Simulation summary

Calculations on the step SiCl₄* → SiCl₃* + Cl* on Cp-precovered NiSi(111) (Ni/Si termination, 1.9 Cp nm⁻²) (1.54 nm² surface supercell) with harmonic transition-state theory on rev-vdW-DF2 (remark: this method missed its lab check on clean surfaces' barriers; the saddle is mainly another motion than the bond's breaking; may be too fast, as any rise to the separated fragments isn't counted) yield a log10 of the forward rate coefficient in s⁻¹ at 200 °C of 8.1, a log10 of the forward rate coefficient in s⁻¹ at 300 °C of 8.9, a log10 of the forward rate coefficient in s⁻¹ at 400 °C of 9.4 and a log10 γ (reaction probability per gas-phase collision with the surface, no blocking by the layer, 300 °C) of -2.9.
With PBEsol on r2SCAN+rVV10 geometries, we obtain for a shorted capacitor of polar (Pca21) Hf0.5Zr0.5O2 (111) between Ru(0001) electrodes (6 cation planes thick, ordered alloy, hcp Ru strained to fit the film, abrupt single-domain model, polarization counted from cubic fluorite, with Hf in place of all the outermost cations at its top interface) (remark: not checked against measurements; such voltages were far off in lab checks, mostly with the wrong sign) a built-in potential Vbi (n-type Schottky barrier at the top electrode minus that at the bottom, at D = 0) of -0.08 V.
With HSE06 on r2SCAN geometries, we obtain for an O atom (bonded to 1 In and 3 Zn; 2.69 Å from the defect) at interstitial H (charge -1; as a hydroxyl; nearest metals Zn at 2.4 Å, Zn at 2.4 Å, Zn at 2.4 Å, Zn at 2.4 Å and In at 2.5 Å) in amorphous InZnO_x (In/Zn = 1/2) (remark: such values missed their lab check; a learned potential made the glass; it may ionize in a larger cell; metals trap two of the electrons, and in HSE06 such forms are almost never as stable as charge +1; the sign means little, as η is near 1) a C_Q(¹⁷O) of -2.72 MHz.
With r2SCAN on HSE06 geometries, we obtain for a defect pair of Sn on the Si site and a Li interstitial defect in low quartz (SiO₂) (charge 0, spin 1/2, about C1 symmetry, nucleus: Si with 4 O at 1.59 to 1.62 Å, 3.22 Å from the atom with the most spin) a spin density integrated over the atom's Voronoi cell of 0.004 electrons.
Calculations on Be on In's site next to N on P's site in zinc-blende InP [F-43m] (in its lowest form at each charge) with HSE06 (remark: the pair may not be bound; a charge isn't stable at this strain) yield a charge transition level ε(+2/-1) relative to the VBM at -2% biaxial strain in the (001) plane, most favorable defect orientation of -0.051 eV.
Calculations on an O atom (neighbours Zn at 1.97 Å (which has 4 O), Ga at 2.02 Å (5 O), Zn at 2.10 Å (5 O), In at 2.16 Å (6 O)) in amorphous phase of In-Ga-Zn-O with 1:3:6 cation stoichiometry (sample 5, generated by quenching, no defect introduced, smeared by 1 eV, energy axis anchored to the peak position measured for ZnO) with r2SCAN with a full core hole (remark: such values missed their lab check; a learned potential made the glass) yield an oxygen K-edge XAS onset (0.25 Mb cross-section threshold) of 531.72 eV, an absorption-weighted mean photon energy ⟨E⟩ at the O K edge from 528 to 548 eV of 538.67 eV, a position of the 1st of 2 absorption peaks at the O K edge of 534.5 eV and an absorption peak position E_peak at the O K edge (peak 2 of 2) of 538.9 eV.
Calculations on Sb on Y's site in cubic Y2O3 [Ia-3] (on the Y site with 6 O neighbours at a mean 2.28 Å, net spin 0 μB at charge 0 and 1 μB at charge -1, in a metastable form at charge 0) with r²SCAN (remark: one charge is never the lowest (negative U); such energies were too low in their lab check) yield a vertical photoionization energy for electron emission from charge state -1 of 2.64 eV.
With r2SCAN on HSE06 geometries, we obtain for a defect pair of vanadium on the Si site and a C self-interstitial in 4H-SiC (4H polytype, charge 0, spin 1/2, on the quasi-cubic site of Si, about Cs symmetry, nucleus: Si with 4 C at 1.86 to 1.90 Å, 3.11 Å from the atom with the most spin, mean of 2 alike) a spin density integrated over the atom's Voronoi cell of 0.007 electrons.
Calculations on F_i in an m-HfO₂(010) stack between TiN(001) electrodes with 3.7 O/nm² in excess (within the electrode, d = 2.3 Å from interface 1, 9.4×10¹³ cm^-2) with r²SCAN (remark: one site in one model; the defect moves or rebonds away from this site; another form of the defect shifts it differently; only its sign was checked against measurements) yield a ΔΦB,n (> 0 when the effective work function increases) of -0.25 eV.
With HSE06, we obtain for substitutional Si replacing Hf at the monoclinic HfO₂ (-111) twin boundary (q = 0, boundary area per solute 1.32 nm²) (remark: not checked against measurements) a free-surface minus interface segregation energy per solute atom (Rice-Wang, negative = embrittling), with the most stable site on either fracture surface of 0.08 eV.
With r2SCAN+rVV10, we obtain for a short-circuited Ta(111)/wurtzite Al₀.₈₆Sc₀.₁₄N(0001)/Ta(111) capacitor (film thickness: 8 cation planes, alloy order: zigzag minority-cation chains, electrodes: bcc Ta strained to the film, interfaces: abrupt, single domain) (remark: not checked against measurements; an electrode reconstructed) a zero-field out-of-plane polarisation of the structure at the film centre, referenced to the layered hexagonal structure of 121.5 μC/cm², an electric displacement field at the center of the film of 121.3 μC/cm² and an out-of-plane strain εzz in the middle of the film (vs. bulk at the same in-plane lattice constants) of -0.1 %.
Calculations on an O atom (bonded to 2 In and 2 Zn; 3.35 Å from the defect) at an O vacancy holding one H (charge -1; as H on metal; the missing O was bonded to 2 In and 2 Zn; nearest metals Zn at 2.1 Å, In at 2.2 Å, In at 2.3 Å, Zn at 2.8 Å and Zn at 3.0 Å) in amorphous In-Zn oxide (In:Zn = 1:3) with HSE06 on r2SCAN geometries (remark: such values missed their lab check; a learned potential made the glass; it may ionize in a larger cell; metals trap two of the electrons, and in HSE06 such forms are almost never as stable as charge +1) yield a C_Q(¹⁷O) of 3.76 MHz.
Calculations on a Zn atom (bonded to 4 O; 3.12 Å from the defect) at interstitial H (charge +1; as a hydroxyl; nearest metals In at 2.6 Å, In at 2.7 Å, In at 2.8 Å, In at 2.9 Å and Ga at 3.1 Å) in amorphous phase of In-Ga-Zn-O with 4:2:3 cation stoichiometry with HSE06 on r2SCAN geometries (remark: such values missed their lab check; a learned potential made the glass) yield a ⁶⁷Zn NMR quadrupolar coupling parameter C_Q of 27.9 MHz.
With r2SCAN+rVV10, we obtain for a loss peak (mostly the scissor of NH2 bonded to Si) in the infrared difference spectrum (after less before, reacting groups only, field normal to the surface, 20 cm-1 line width) of the step N-HfCl3* + N2H4 → N-HfCl2(NHNH2)* + HCl (earlier: HfCl4 binds at N-H and loses Cl as HCl) on β-Si₃N₄(0001) with NH₂ and NH coverages of 6.0 and 6.0 nm⁻² (1.5 nm² supercell) (remark: not checked against measurements; the product may have lower forms) a magnitude of the negative IR difference peak per cell, as the intensity of one line of equal height of 22 km/mol.
With r²SCAN, we obtain for an O atom (bonded to 2 Ga and 1 Zn; 3.74 Å from the defect) at an O vacancy (charge +2; the missing O was bonded to 3 Ga; nearest metals Ga at 1.8 Å, Ga at 2.4 Å, Ga at 2.6 Å, Ga at 2.9 Å and Ga at 3.3 Å) in amorphous GaZnO_x (Ga/Zn = 5/1) (remark: such values missed their lab check; a learned potential made the glass; includes a lasting rearrangement of the glass) a C_Q(¹⁷O) of 5.51 MHz and an asymmetry parameter η of the electric field gradient tensor of 0.70.
With optB88-vdW//rev-vdW-DF2, we obtain for the reaction Ir(EtCp)(cod)* → Ir(cod)* + (EtCp)* on Ir(211) precovered with 7.7 CO per nm² (1.82 nm² cell, cod: 1,5-cyclooctadiene) (remark: the same calculation in rev-vdW-DF2 missed its lab check on clean surfaces' barriers; the clean surface was searched harder than the layer; DFT didn't follow the whole path; it binds differently on the clean surface) a transition-state energy relative to that on the clean surface, both referenced to the gas phase of 2.54 eV.
With r2SCAN+rVV10, we obtain for a short-circuited Pt(111)/wurtzite Al₀.₆₇Sc₀.₃₃N(0001)/Pt(111) capacitor (8 cation monolayers, zigzag cation ordering, fcc Pt electrodes strained to the film's in-plane lattice, abrupt single-domain, electrode metal of the first plane at the top interface swapped for Ru, P pointing from the top interface toward the bottom one) (remark: not checked against measurements; an electrode reconstructed) a zero-field out-of-plane polarisation of the structure at the film centre, referenced to the layered hexagonal structure of 109.9 μC/cm², an electric displacement field at the center of the film of 111.7 μC/cm² and an out-of-plane strain εzz in the middle of the film (vs. bulk at the same in-plane lattice constants) of 0.5 %.
With r²SCAN, we obtain for Mn substituting for Si at the coherent interface of C54 TiSi2(001) with O-terminated α-quartz SiO2(0001) (one solute atom per 0.59 nm², matched at 1:1 surface cells, rotated by 0.1°, SiO2 strained by -2.9% and -3.4%, with a the shortest axis and c the longest) (remark: not checked against measurements; an idealized interface, with no sites tried inside the SiO2) a lowest segregation energy, referenced to a substitutional site in bulk TiSi₂ (negative values favour segregation) of -1.58 eV.
With PW6B95-D3(BJ)//ωB97X-D3(BJ), we obtain for the gas-phase oxidative insertion of Ru(tmm)(CO)₂ into PH₃ to form RuH(PH₂)(tmm)(CO)₂ (tmm: trimethylenemethane) (remark: the same calculation in ωB97M-V missed its lab check on transition metals' reaction enthalpies; a species has a lower, rearranged form; a species is a high-lying triplet, not what would really form) a H(products) − H(reactants) at 298 K of 95.7 kJ mol⁻¹.
Calculations on the reaction Al(N(CH3)2)(Cp)* → Al(Cp)* + N(CH3)2* on Al/Cu-terminated θ-CuAl2(101) with harmonic transition-state theory on rev-vdW-DF2 (remark: this method missed its lab check on barriers) yield a log10 of the forward rate coefficient in s⁻¹ at 200 °C of 8.8, a log10 of the forward rate coefficient in s⁻¹ at 300 °C of 9.5, a log10 of the forward rate coefficient in s⁻¹ at 400 °C of 10.1 and a common logarithm of the rate constant of the back reaction in s⁻¹ per site, at 300 °C and unit coverages of 9.5.
Calculations on the reaction La-O + H2O → La-OH + H-O of one molecule with one La-O bond in amorphous La2Hf2O7 (at one 2.5 Å bond picked for a low product, with the attacked La bonded to 7 O, and the leaving O to 2 Hf and 1 La at angles of 105° and 108° to the bond) with r2SCAN+rVV10 (remark: not checked against measurements; a learned potential made the glass; other bonds change too; the search is unsure in glasses with a metal; the energy may include a settling of the glass) yield an energy of the molecular precursor state relative to the gas-phase molecule plus the empty glass of -0.32 eV.
With r2SCAN on PBEsol geometries, we obtain for randomly placed Ru atoms on Al sites in cubic Al₃Sc [Pm-3m] (c = 12.0/100 per lattice site, or 16% relative to Al sites only) a DOS at EF of 0.43 states/(eV atom).
Calculations on Al(CH3)Cl adsorbed on Al-terminated Al3Ta(110) precovered with 9.3 C per nm² (1.4 nm² cell) with rev-vdW-DF2 (remark: the surface itself rearranges; the layer rearranges into a higher form than its reference, and a lower one may exist; an adsorbed state may be short-lived; the layer has a lower arrangement that the search missed; the search may have missed a lower arrangement of the layer; may include a further rebuilding of the surface) yield a work function change upon adsorption, ΔΦ of 0.21 eV and a top harmonic vibrational frequency of the adsorbed species of 3018 1/cm.
With HISS + transition-state theory with r2SCAN prefactors, we obtain for H interstitial in amorphous In-Ga-Zn-O (In:Ga:Zn = 1:1:2) (S4 (162-atom structural model)) (remark: a learned potential made the glass; the activation energy is too high, to judge by measurements) a defect diffusivity at 100 °C in charge state +1, as log10(D in cm²/s) of -21.2, a defect diffusivity at 200 °C in charge state +1, as log10(D in cm²/s) of -17.2, a defect diffusivity at 300 °C in charge state +1, as log10(D in cm²/s) of -14.5 and a defect diffusivity at 400 °C in charge state +1, as log10(D in cm²/s) of -12.7.
With RPBE on r2SCAN geometries, we obtain for Al on Ti's site at the I2 stacking fault on (0001) in hexagonal Ti [P6₃/mmc] (remark: not checked against measurements) an E_seg at the site nearest the fault plane, negative for binding of -0.188 eV.
Calculations on an unsupported (001) nanosheet comprising 6 cationic layers of antipolar Pbca-Hf₀.₅Zr₀.₅O₂ (indexing cell 10.0 × 5.2 × 5.1 Å, Hf–Zr alternating-plane order, bare faces, 2 La-for-Hf and 1 O vacancy per 53 Å² cell, dopants in the second cation layer from the surface) with r2SCAN+rVV10 (remark: not checked against measurements; the k-mesh can miss a band edge) yield an ionization energy of the surface near the dopants of 7.89 eV, an E_vac − E_VBM at the far surface of 6.61 eV, a dopant-side electron affinity of 4.38 eV, an electron affinity Eea of the film face away from the dopants of 3.10 eV and a computed bandgap energy (counting any surface states) of 3.5 eV.
With rev-vdW-DF2, we obtain for SiCl3 adsorbed on Si-terminated NiSi2(111) precovered with 13.0 Si per nm² (1.15 nm² cell) (remark: this method missed its lab check on clean surfaces; the surface itself rearranges) a formation energy relative to HCl(g), SiH₄(g) and H₂(g) of -3.34 eV and a shift in adsorption energy vs. the clean surface (positive if weaker) of -0.02 eV.
Calculations on O-vacancy defect near the interface of an amorphous HfO₂ film on amorphous Al₂O₃ (d = 3.0 Å from interface 1 into a-Al₂O₃, local coordination 3 × Al) with HSE06 (remark: one site in one model) yield a total spin moment in charge state +2 of 0.00 μ_B and a minimum aluminum–aluminum separation across the vacancy in the +2 charge state of 3.31 Å.
Calculations on a HfS₂/CuGaP₂Se₆ heterostructure (monolayer on polar monolayer) (√3×√3 on 1×1, rotated 30°, polar layer strained to match, dipole switched from pointing away from HfS₂ to pointing toward it) with HSE06-D3(BJ) on r2SCAN+rVV10 geometries (remark: not checked against measurements; probably too large, from the D3 term) yield a ΔE/A of -2.80 meV/Å^2.
With ωB97X-D3(BJ), we obtain for the gas-phase ligand exchange HfCl4 + In(CH3)3 → Hf(CH3)Cl3 + In(CH3)2Cl a length of the new hafnium–carbon bond in the first reaction product of 2.17 Å, a MBO of the newly formed Hf–C bond in product 1 of 1.10, a Hirshfeld charge of Hf in the first product of 0.68 e, a length of the newly formed In–Cl bond in the second product of 2.36 Å, a Mayer bond order (MBO) of the newly formed In–Cl bond in the second product of 0.92 and a Hirshfeld atomic charge of In in the second reaction product of 0.62 e.
With ωB97M-V/SMD//B3LYP-D4, we obtain for aqueous-phase scission of the germanium–oxygen bond in Ge(OGeH₃)₂(OH)-OGeH₃ (a molecular model for GeO₂) by HF (with 3 extra explicit water molecules and 1 M etchant, via an associative route) (remark: this method missed its lab check) a gas-phase electronic contribution to the activation free energy at 25 °C of -50.1 kJ mol⁻¹, a continuum solvation contribution to the Gibbs energy of activation at 25 °C of 33.0 kJ mol⁻¹, a ΔZPE‡ at 25 °C of 7.0 kJ mol⁻¹, a thermal enthalpy term in the activation free energy at 25 °C of -2.9 kJ mol⁻¹ and an activation entropy term −TΔS‡ at 25 °C of 58.8 kJ mol⁻¹.
With HSE06 ΔSCF on r2SCAN geometries, we obtain for a Ga atom (neighbours O at 1.82, 1.88, 1.88, 1.99 and 2.18 Å; nearest metal Ga at 2.79 Å) in amorphous Ga2O3 (defect-free, quenched sample 7) (remark: not checked against measurements; a learned potential made the glass) a Ga 2p BE shift vs. mean Ga BE of the defect-free film of -0.27 eV.